ordered CdS0.2Te0.8 (Cm, no. 8), point defect Sb_Cd (site 4 of 5), site fraction 1/15 / DFT (PBE) (remark: doubtful: the moment doesn't fit the electron count, so bands are partly filled on this k-mesh) / total spin magnetic moment of the cell 0.779 μ_B / maximum local spin moment 0.177 μ_B
SnHfO4 (Cmmm, no. 65), neutral point defect V_Sn, 24-site supercell / DFT-LDA / total spin magnetic moment of the cell 3.997 μ_B / maximum local spin moment 0.725 μ_B
ordered Sc0.5In0.5N (R-3m, no. 166), point defect Mg_In, +1.6% (0001) biaxial strain ({111} of the parent cubic lattice), 1 out of 7 replaced / DFT (PBEsol) (remark: doubtful) / total spin magnetic moment of the cell 0.240 μ_B / maximum local spin moment 0.017 μ_B
GeHfO4 (P6_3mc, no. 186), point defect As_O (site 1 of 2), site fraction 1/24 / DFT-LDA / total spin magnetic moment of the cell 1 μ_B / maximum local spin moment 0.831 μ_B
InAl2P3 (P3m1), neutral P vacancy (next to 3 Al and 1 In), 24-atom cell / LAK (remark: doubtful) / total spin magnetic moment of the cell 1 μ_B
MgZnO2 (P3m1), Cu substituting for Zn (site 1 of 2), 1 in 8 / DFT (PBE) / total spin magnetic moment of the cell 1 μ_B / maximum local spin moment 0.564 μ_B
GeC3O8 (C2), Ga substituting for C (site 2 of 2), 1 in 6 / TPSS / total spin magnetic moment of the cell 1 μ_B / maximum local spin moment 0.157 μ_B
Cs3CuO (P6_3/mmc, no. 194), point defect N_O, site fraction 1/6 / HSE06 hybrid DFT (remark: doubtful) / total spin magnetic moment of the cell 1 μ_B